Calculated properties

[LDA] NiSe (nickel monoselenide) (P-3m1), neutral Ni vacancy defect (VNi), periodic cell with 36 atoms: D(E) averaged from about 0.4 eV below to about 0.4 eV above E_F = 0.891 states/eV per atom
[PBEsol] Fe2CoPd9 (P4/mmm), Ni substituting for Co, 1 in 4: D(E) averaged from about 0.4 eV below to about 0.4 eV above E_F = 1.136 states/eV per atom, spin polarization near the Fermi level = -49.25 %, total spin moment per cell = 44.16 μ_B, maximum spin magnetic moment on a single atom = 3.293 μ_B
[HSE06+D3(BJ)] 1T-VS2 (P-3m1), Br substituting for S, 1 in 18: D(E) averaged from about 0.4 eV below to about 0.4 eV above E_F = 0.127 states/eV per atom, spin polarization near the Fermi level = 90.78 %, total spin moment per cell = 10 μ_B, maximum spin magnetic moment on a single atom = 1.435 μ_B
[vdW-DF-cx] TaVMn2Ir2Al2 (P-4m2): D(E) averaged from about 0.4 eV below to about 0.4 eV above E_F = 0.320 states/eV per atom
[BEEF-vdW] Ti2Ni2Cu2InAl (P-4m2), W at the Ti position (WTi) (14-fold site), 1 of 8 replaced: D(E) averaged from about 0.4 eV below to about 0.4 eV above E_F = 0.448 states/eV per atom
[HSE06] Mg3Pt3Al2 (P63/mcm): D(E) averaged from about 0.4 eV below to about 0.4 eV above E_F = 0.305 states/eV per atom
[HSE06] La3PdAl3Si2 (P31m), neutral Si-on-Al antisite, 27-atom cell: D(E) averaged from about 0.4 eV below to about 0.4 eV above E_F = 0.337 states/eV per atom
[BLYP] Ti6NO2 (P-31m), neutral B at an interstitial site (B_i), periodic cell with 27 atoms: D(E) averaged from about 0.4 eV below to about 0.4 eV above E_F = 0.583 states/eV per atom